crystal & symmetry & system & method & remark & result \\
\hline
(2-1-11) Ti6O2N surface & No. 162 & - & DFT-r2SCAN & - & surface energy σ 1.9 J m⁻² \\
Sc2Ni2Ge3 & No. 63 & - & DFT-r2SCAN & - & calculated density 6.42 g/cm^3; ΔE vs. competing phases 16 meV atom⁻¹; cohesive energy 4.86 eV/atom; density of states at the Fermi level 0.45 per eV per atom \\
(012) Y4AgS2 surface & No. 63 & - & DFT-r2SCAN & - & E_vac − E_F 3.5 eV \\
Zr2CuAl5 & No. 139 & - & DFT-r2SCAN & - & calculated density 4.77 g/cm^3; ΔE vs. competing phases 19 meV atom⁻¹; cohesive energy 4.66 eV/atom; density of states at the Fermi level 0.26 per eV per atom \\
(001) Bi2O2Te surface & No. 139 & - & r2SCAN+rVV10 & - & surface energy σ 0.7 J m⁻² \\
CdGe2Te3 & Immm & (103) surface & DFT-r2SCAN & on (103), next to Ge and Te & r2SCAN E_act for surface dissociation of H2 (gas-phase initial state) 1.222 eV; DFT-r2SCAN transition-state energy for bond cleavage in H2 1.22 eV \\
La3PtSi3 & Imm2 & - & r2SCAN+rVV10 & - & volume per atom 24 Å³/atom \\
BaRu2Sb2 & I4/mmm & - & r2SCAN+rVV10 & - & bulk modulus K 67 GPa \\